Calculated properties

[r2SCAN+rVV10] Ba₃Na₃AsP₂ (No. 189): electron density of states mass = 0.42 m_e, effective density of conduction states at 300 K = 6.8e+18 per cm³, distance to the next conduction band = 0.40 eV, hole mass = 0.44 m_e, hole density of states mass = 0.54 m_e, effective density of valence states at 300 K = 9.9e+18 per cm³
[r²SCAN] MgRb₃Cs₃F₈ (No. 166): electron density of states mass = 0.67 m_e, effective density of conduction states at 300 K = 1.4e+19 per cm³, distance to the next conduction band = 1.83 eV, hole mass = 5.8 m_e, hole density of states mass = 11 m_e, effective density of valence states at 300 K = 9.4e+20 per cm³